DFT results

* Zn3InAl5Se12 (C2): r2SCAN+rVV10 magnetic moment 0.00 μB per atom
* RbGa2Al5O2N6 (Cmc21): r2SCAN+rVV10 magnetic moment 0.00 μB per atom
* AcNiGe (P4/nmm): PBEsol density 9.11 g/cm³, states at Fermi level 0.74 per eV per atom
* Cr2Ti2O7 (P-1): r2SCAN+U formation energy -2.86 eV per atom
* MgTa2O6 (Pbcn): r²SCAN shear modulus 84 GPa, Young's modulus 214 GPa
* SbO2(OH)·H2O (P21): r2SCAN+rVV10 magnetic moment 0.00 μB per atom
* Sr2LaPt2 (R-3): r²SCAN volume 29.4 Å³ per atom
* WBSe3 (P-3m1), pair: B W: a learned potential cost of the cheapest exchange of two atoms by a learned potential, in cells that it relaxed and DFT didn't 9.42 eV
* Tl2CuVSe4 (C2): r2SCAN+rVV10 density 6.63 g/cm³, energy above competing phases 14 meV/atom, cohesive energy 3.66 eV/atom
* Ta2VC3 (C2/m), (1 0 -1) face: r²SCAN work function 3.76 eV
* TiBe3 (P6_3/mmc): r²SCAN volume 10.3 Å³ per atom
* GdAg8Hg15ZnB7Se32 (P-4): r2SCAN+rVV10 formation energy -0.24 eV per atom